Crystal & Space group & Functional & Heat of formation [eV atom⁻¹] \\
\hline
HfTi2O6 & C2 & MACE-MPA-0 (machine-learned potential) & -3.3 \\